Computed values

compound	space group	system	functional	remark	result
Ag1 Au1 Sc1	-	slab model of the (110) surface, thickness ≈ 7 Å, Cu substituted for the outermost Ag	r²SCAN	-	computed band gap 0.00 eV
Ir1 P8 Rh3	P1, #1	-	LC-ωPBE	-	strong-absorption onset (α = 10 μm⁻¹) 5.958 eV; reflectance at 589 nm 25.19 %; refractive index at a wavelength of 589 nm 3.015; extinction coefficient at 589 nm 0.000; refractive index at a wavelength of 193 nm 4.500; extinction coefficient at 193 nm 0.823
Ag2 In1 Zn1(100) surface	I4/mmm, #139	4.1 Å thin film	PET-OMat-S (machine-learned potential)	-	surface energy γ 0.59 J/m²
Al6 Co1 Cu2 Ir1	P3m1, #156	Co(Al)⁰ (next to 6 Al, 3 Co and 3 Cu), 40-atom supercell, referenced to the pure elements	GGA-PBEsol	-	formation energy E_f 1.79 eV
Al1 Mg4 Pt5(101) surface	P4/mmm, #123	8.6 Å thin film	PET-OMAD-S (machine-learned potential)	-	surface energy γ 1.82 J/m²
In3 Pb1 Ru2	Fmmm, #69	-	PET-OMAD-S (machine-learned potential)	doubtful: the cell and its end members may not have kept one structure	mixing enthalpy with respect to P4/mmm RuIn2 and P4/mmm RuPb2 5.877 meV atom⁻¹
Si6CGe5	C222	Ga substituting for Si (next to 1 C), 1 in 12	HSE06	-	energy of substitution 0.30 eV
Mg2NiCu	Fm-3m	-	LDA (VWN)	-	electronic density of states near the Fermi level (within about 0.2 eV) 0.418 states/eV per atom; mean Fermi velocity ⟨v_F⟩ 7.945 10⁵ m/s
ordered In0.8Al0.2N	Cm, #8	Vac(N)⁰ (site 5 of 5), 30 atoms per supercell	HSE06	-	computed maximum gap around the Fermi energy 1.971 eV; computed E_LUMO − E_HOMO 0.000 eV
Ag3 Ca2 Y4	Amm2, #38	-	rMS-RPBEl	doubtful: it includes the strain energy of another functional's geometry	mixing enthalpy with respect to P-62m Ca2Ag and P-62m Y2Ag 75.16 meV atom⁻¹
C1 Nb1 Sn1 Ti1	P-6m2, #187	Ga(Sn) (next to 6 Nb and 6 Sn), 1 of 8 replaced	LDA	doubtful: it includes the strain energy of another functional's geometry	energy of substitution -0.54 eV
RbI3	Pnma	Ca substituting for Rb, 1 in 8	r²SCAN	-	unit cell dimension a 10.99 Å; unit cell dimension b 6.754 Å; c 9.734 Å; mean distance between the dopant and its 10 nearest neighbours 3.699 Å; volume change per atom -1.317 %
AgAuIn2O4	P2/m	-	GGA-PBEsol	-	V/N 14.6 A^3/atom
Ca1 Co2 P2	P3221, #154	Ru(Co) (site 2 of 2), 1 of 12 replaced	HSE06	-	computed maximum gap around the Fermi energy 0.556 eV; computed E_LUMO − E_HOMO 0.000 eV
Sc4CuAg3O8	R-3m	-	GGA-PBEsol	-	V/N 13.3 A^3/atom
Cl6 In1 K1 Ti1 Tl1	R3, #146	-	GGA-PBEsol	-	K_0 16 GPa
Al3 As3 In4 P4	P1, #1	P(Al)⁰ (next to 4 P), 28-atom supercell, referenced to the pure elements	r²SCAN	-	formation energy E_f 3.30 eV
Ga4 S1 Se1 Si2	I-4, #82	-	GGA-PBEsol	doubtful: two programs disagree under PBEsol	average electron effective mass 0.09 m₀
Al1 Cr2 O6 Sc1	R3, #146	-	MGGAC	-	largest single-site spin moment (m_max) 2.876 Bohr magnetons
Ba1 Co1 Mn1 P2	I-4m2, #119	-	GGA-PBEsol	-	V/N 17.3 A^3/atom
Sc4SbTe2S2	C2/m	-	HSE06	-	V/N 24.2 A^3/atom
Ga1 N2 Y1	P3121, #152	-	HSE06	-	density 5.665 g/cm³; average nearest-neighbor distance 2.002 Å; unit cell dimension a 5.458 Å; c 6.361 Å; mean bond length at the Y site for 4-fold coordination 2.318 Å
Hg3 S2 Se1	P3m1, #156	-	r²SCAN	-	computed band gap 0.00 eV
Co1 Ni2 Pd1 Te6	R3, #146	Mn(Ni) (next to 1 Pd and 6 Te), 1 of 6 replaced	PBEsol+DMFT	-	largest long-lived d-shell local moment in the paramagnetic state 2.633 Bohr magnetons; largest instantaneous d-shell magnetic moment 2.998 Bohr magnetons
Eu1 In4	-	slab model of the (110) surface, around 9 Å in thickness	GGA-PBEsol	-	work function 3.70 eV
Pd1 Sr4 Zn3	Pmm2, #25	Vac(Zn)⁰ (site 3 of 3), 32 atoms per supercell	r²SCAN	-	maximum change in position of a host atom 0.167 Å
In1 Se2	-	Vac(Se)⁰ (next to 3 In) in a sheet, 24-atom cell, In-rich growth conditions	MS0	doubtful: it includes the strain energy of another functional's geometry	formation energy E_f 1.41 eV
Hf1 Pd6 Ta1	P63/mmc, #194	Pd(Hf)⁰, 32 atoms per supercell	HSE06	-	electronic density of states near the Fermi level (within about 0.4 eV) 0.257 states/eV per atom
Mo8 Nb1 W3	Cmmm, #65	Mo-site vanadium (next to 6 Mo and 2 Nb), 4.17% V substitution	optB88-vdW	doubtful	electronic density of states near the Fermi level (within about 0.4 eV) 0.540 states/eV per atom
C4 Mo3 Nb1 Ti4	R3m, #160	Ti(Mo)⁰, 24-atom supercell, referenced to the pure elements	HSE06	doubtful: it includes the strain energy of another functional's geometry	formation energy E_f -1.18 eV
ordered ZrIn0.5Al0.5(100) surface	I-4m2, #119	8.3 Å thin film	HSE12s	-	work function 3.78 eV
ordered In2S1.5Se1.5	Pm, #6	-	PBEsol+D3	doubtful: it includes the strain energy of another functional's geometry	E_form -0.58 eV per atom